DFT results

DFT (PBE) run on AlB2-type TiB2 (space group P6/mmm) finished: product of resistivity and electron mean free path along the c direction = 28.82 10⁻¹⁶ Ω m²
DFT (PBEsol) run on hcp Mg finished: product of resistivity and electron mean free path along the c direction = 9.124 10⁻¹⁶ Ω m²
DFT (PBE) run on bct In finished: product of resistivity and electron mean free path along the c direction = 7.172 10⁻¹⁶ Ω m²